Ti8NiRh3 (P4/mmm) | r2SCAN | bulk modulus: 168 GPa